{"formula": "gaseous VI2", "case": "name: vanadium diiodide", "xc": "binary-encounter-Bethe (BEB) theory on Hartree-Fock orbitals with an ωB97M-V threshold", "remark": "not checked against measurements; its ionization threshold is unsure; Hartree-Fock's electronic state may differ from DFT's", "70 eV total electron ionisation (EI) cross-section [Å²]": 14.7, "100 eV total electron ionisation (EI) cross-section [Å²]": 13.4, "200 eV total electron ionisation (EI) cross-section [Å²]": 9.86, "500 eV total electron ionisation (EI) cross-section [Å²]": 5.51, "1000 eV total electron ionisation (EI) cross-section [Å²]": 3.29}
{"formula": "gas-phase CF3⁺ formation via e⁻ + La(CF3)2 → La(CF3) + CF3⁺ + 2e⁻", "xc": "PBE0-D3(BJ)//ωB97X-D3(BJ)", "remark": "not checked against measurements; the neutral has a lower form", "thermochemical threshold at 0 K [eV]": 12.22}
{"formula": "wurtzite AlN", "sg": "P63mc", "case": "As on Al's site", "xc": "r2SCAN with HSE06 band edges", "highest thermodynamically stable charge state [e]": 2, "minimum stable charge q_min [e]": -2}
{"formula": "the aqueous reaction Br2 + GeH2(GeH3)2 → HBr + GeHBr(GeH3)2", "case": "undissociated molecules at 1 mol/L in pure water, no explicit solvent", "xc": "PBE0-D3(BJ)/SMD//B3LYP-D4", "remark": "checked against only a few measurements", "change in Gibbs energy on reaction at 25 °C [kJ mol⁻¹]": -189.5}
{"formula": "LaF3(0001)", "case": "reaction La* + F* + Ga(NMe2)3(g) → La(NMe2)* + GaF(NMe2)2(g) at a top La atom (originally bonded to 9 F), 1.33 nm² cell", "xc": "r2SCAN+rVV10", "remark": "not checked against measurements", "reaction energy of ligand uptake [eV]": 1.08}
{"formula": "413 MAX phase AlTi4N3", "case": "r2SCAN structure", "xc": "HSE", "specific Sharvin conductance, (0001) plane [×10¹⁵ S/m²]": 0.132, "specific Sharvin conductance, (10-10) plane [×10¹⁵ S/m²]": 0.140, "specific Sharvin conductance, (11-20) plane [×10¹⁵ S/m²]": 0.141, "specific Sharvin conductance, (10-11) plane [×10¹⁵ S/m²]": 0.141}
{"formula": "monolayer MoS2, after adsorbing 5.7 O per nm²", "case": "1.40 nm² cell", "xc": "HSE06//r2SCAN+rVV10", "remark": "a rebuilt layer, which a real surface needn't reach", "HOMO level of the slab relative to vacuum [eV]": -7.83, "conduction band minimum of the slab relative to vacuum [eV]": -6.83}
{"formula": "reaction Zr(N(CH3)2)* + H* → Zr* + HN(CH3)2* on Si-terminated ZrSi2(021) (axes c < a < b)", "xc": "RPBE//rev-vdW-DF2", "Ea relative to separately adsorbed reactants [eV]": 2.51}
{"formula": "Br-loss channel forming MoBr(CO)2⁻ in DEA to gaseous MoBr2(CO)2", "xc": "r2SCAN-D4//ωB97X-D3(BJ)", "remark": "not checked against measurements", "thermochemical threshold at 0 K [eV]": 1.07}
{"formula": "cubic Cu (copper)", "sg": "Fm-3m, No. 225", "case": "cleavage along a (111) plane doped with Be at Cu sites, 4.52 Be per nm² or 1 per 4 primitive cells of the plane, neutral cell, cut between atomic planes 2.06 Å apart", "xc": "r²SCAN", "unrelaxed separation energy at an opening displacement of 2.2 Å [J/m2]": 2.982, "ideal work of separation (rigid, fully separated) [J/m2]": 3.259}
{"formula": "He + Rb system (two neutral atoms in free space)", "case": "lowest electronic state found, relative to the separate atoms", "xc": "scalar-relativistic PBE0", "remark": "not checked against measurements", "pair potential V(r) at r = 0.3 Å [eV]": 657.2, "pair potential V(r) at r = 0.35 Å [eV]": 474.9, "pair potential V(r) at r = 0.4 Å [eV]": 353.9, "pair potential V(r) at r = 0.45 Å [eV]": 267.5, "pair potential V(r) at r = 0.5 Å [eV]": 203.8, "pair potential V(r) at r = 0.6 Å [eV]": 121.9}
{"formula": "beta-silicon nitride", "case": "As at the N position (As_{N}), charge +1, spin 1/2, on the N site with 3 Si at a mean 1.73 Å, about C3h symmetry, nucleus: Si with 4 N at 1.73 to 1.77 Å, 3.38 Å from the atom with the most spin, mean of 6 alike", "xc": "PBEsol on HSE06 geometries", "remark": "this charge is never the stable one", "∫(ρ↑ − ρ↓) dV over the atom's Voronoi cell [electrons]": 0.002}